TlSr6Ag3Te14 (P63/mcm), temperature: 300 by Boltzmann equation in r2SCAN+rVV10 -> mean width of the phonons, as a share of their frequency, in r2SCAN with dispersion forces at 300 K 4.4 %, share of the lattice thermal conductivity that is tunnelling between modes in r2SCAN with dispersion forces at 300 K 40 %